First-principles data

According to r2SCAN meta-GGA, the (101) V5Mo4Rh surface (P4/mmm) (11.9 Å slab) has an E_surf of 3.13 J/m^2. According to r2SCAN meta-GGA, the (100) surface of AuAg2Sn (I-4m2) (4.3 Å film) has an electron work function of 4.25 eV. According to HSE06 hybrid DFT, a neutral chlorine-site vacancy (V_Cl) (1-fold site) in TlZnCl3 (C2/m) (30-atom supercell) has a calculated largest eigenvalue gap in the neighborhood of the Fermi level of 2.911 eV, a calculated gap between the highest occupied and lowest unoccupied levels of 1.317 eV, a net μ_spin per cell of 1 Bohr magnetons and a maximum local spin moment of 0.233 Bohr magnetons. According to r2SCAN meta-GGA, a neutral magnesium-site vacancy (V_Mg) (site 2 of 2) in Mg7TiH16 (Fm-3m) (supercell size: 24 atoms, reference: pure elements) has a defect formation energy of 2.13 eV. According to SOGGA11, neutral interstitial barium (Ba_i) in Ba2PtZn3Ga4 (P-4m2) (supercell size: 30 atoms, reference: pure elements) (remark: doubtful: it includes the strain energy of another functional's geometry) has a defect formation energy of 3.91 eV. At the r2SCAN meta-GGA level, neutral antisite palladium on the calcium sublattice (Pd_Ca) (14-fold site) in Ca3Pd2 (R-3) (30-atom supercell) shows a mean radial displacement of the defect's first coordination shell (positive outward) of -0.113 angstrom and a displacement d_max of the most displaced host atom of 0.298 angstrom. According to r2SCAN-L, a neutral germanium-site vacancy (V_Ge) (5-fold site) in Ca2Pt4CuGe3 (P-4m2) (30-atom supercell) has an electronic DOS in a window of about ±0.4 eV centered on the Fermi energy of 0.482 states/eV per atom. According to HSE06 hybrid DFT, the (10-10) rhombohedral CaC6 surface (5.0 Å slab) (remark: doubtful) has an electronic DOS in a window of about ±0.2 eV centered on the Fermi energy of 0.219 states/eV per atom. According to r2SCAN meta-GGA, CsRb4Br5 (I4/mmm) has an E_f of -2.08 eV/atom. According to r2SCAN meta-GGA, Cu2SbPS6 (Cm) has an E_f of -0.18 eV/atom. At the HSE06 hybrid DFT level, gadolinium substituting for titanium (Gd_Ti) in monoclinic Ba2TiO4 (on 1 of 4 sublattice sites) (remark: doubtful: the cell isn't fully relaxed) shows a calculated largest eigenvalue gap in the neighborhood of the Fermi level of 2.585 eV, a calculated gap between the highest occupied and lowest unoccupied levels of 2.585 eV, a net μ_spin per cell of 6 Bohr magnetons and a maximum local spin moment of 6.883 Bohr magnetons. According to SevenNet-0 (machine-learned potential), Ta3Nb5Pb (Imm2) has an aggregate shear-wave velocity V_S of 1.227 km/s and a θ_D from the mean sound velocity of 156.5 K. At the DFT-LDA level, the (110) RbUAuSe3 surface (Cmcm) (7.9 Å slab) shows an electron work function of 4.14 eV. At the DFT (PBEsol) level, La3ScO6 (Amm2) shows a V/N of 15.3 Å³/atom. At the r2SCAN+SOC level, selenium substituting for antimony (Se_Sb) (site 3 of 3) in InGa4As2Sb3 (R3m) (on 1 of 9 sublattice sites) shows an electronic DOS in a window of about ±0.4 eV centered on the Fermi energy of 0.147 states/eV per atom. According to DFT-LDA, indium substituting for tin (In_Sn) in Pb5Sn2Se7 (P-1) (on 1 of 4 sublattice sites) (remark: doubtful: it includes the strain energy of another functional's geometry) has a substitutional energy of 0.23 eV. According to PET-MAD-S 1.6 (machine-learned potential), Y3AlSe2 (Immm) (remark: without LO-TO splitting) has a maximum zone-center phonon frequency (no LO-TO splitting) of 309 cm^-1. According to PBEsol+DMFT, the (100) Fe5Rh surface (C2/m) (4.3 Å slab) has a calculated band gap of 0.00 eV. At the PBEsol+DMFT level, Ta2Co (I4/mcm) shows a maximum PM-phase persistent d-shell moment of 0.094 Bohr magnetons and a max. instantaneous d moment of 1.435 Bohr magnetons. At the DFT (PBEsol) level, CsHF (C2/m) shows an a-axis lattice constant of 5.834 angstrom, a b lattice parameter of 5.834 angstrom and a c lattice constant of 8.520 angstrom. According to DFT (PBEsol), gallium substituting for aluminum (Ga_Al) in ZrIn2Al (I4/mmm) (on 1 of 9 sublattice sites) has a substitutional energy of -0.23 eV. At the HSE06 hybrid DFT level, the (100) Sr2OTe surface (Cmcm) (10.6 Å slab) shows an electron affinity (EA) of 1.99 eV. According to DFT (PBEsol), the (110) Hf2Zr2VN5 surface (C2/m) (11.9 Å slab) has an electron work function of 3.72 eV. At the HSE06 hybrid DFT level, Ce4Cu4O4TeS3 (I4mm) shows a maximum local spin moment of 0.963 Bohr magnetons. At the PBEsol+U level, gallium substituting for cobalt (Ga_Co) in CoB2O4 (C2/c) (x_Ga = 25%) (remark: not the ground state) shows a net μ_spin per cell of 8 Bohr magnetons and a maximum local spin moment of 2.538 Bohr magnetons. At the r2SCAN+D4 level, CsNa2CuO2 (I4/mmm) shows a calculated largest eigenvalue gap in the neighborhood of the Fermi level of 2.391 eV and a calculated gap between the highest occupied and lowest unoccupied levels of 2.391 eV. According to r2SCAN+D3(BJ), a neutral In vacancy in Ba2In2O5 (C2/c) (36-atom cell) has a net μ_spin per cell of 3 Bohr magnetons and a maximum local spin moment of 0.744 Bohr magnetons. At the DFT (PBEsol) level, CaPdGe2 (Cmcm) shows an E_f of -0.67 eV/atom. At the r2SCAN meta-GGA level, the (0001) PtPd3Bi8 surface (R-3) (3.9 Å slab) (remark: doubtful) shows an electronic DOS in a window of about ±0.2 eV centered on the Fermi energy of 0.238 states/eV per atom. According to HSE12, a neutral phosphorus-site vacancy (V_P) (4-fold site) in La2Ir2Pt2P3 (I-4m2) (36-atom supercell) has an electronic DOS in a window of about ±0.4 eV centered on the Fermi energy of 0.261 states/eV per atom. At the HISS level, carbon substituting for nitrogen (C_N) in Zr2InN (P21/m) (on 1 of 8 sublattice sites) shows an electronic DOS in a window of about ±0.4 eV centered on the Fermi energy of 0.406 states/eV per atom. At the HSE03 level, V2Sn3S10 (C2/m) shows a calculated band gap of 0.00 eV.